Calculated properties

## clean (110) surface of tungsten in comparison with amorphous SiO₂ bearing 4.1 OH per square nanometer, initial uptake of tetraisopropoxohafnium with no inhibitor, precursor pressure at the surface 10 Pa
transition-state theory on optB88-vdW//r²SCAN+rVV10 (no better than guessing on published processes) results
remark: r2SCAN+rVV10 missed its lab check on sticking probabilities; first steps on ideal surfaces, not a film's selectivity; one patch of a glass that a learned potential made; the slab has a lower form; this approach missed its lab check on selectivity; uptake on W(110) may be too high
log10 of the uptake rate ratio of W(110) to SiO₂ at 150 °C: 0.0
log10 of the uptake rate ratio of W(110) to SiO₂ at 250 °C: 0.0
log10 of the uptake rate ratio of W(110) to SiO₂ at 350 °C: 0.0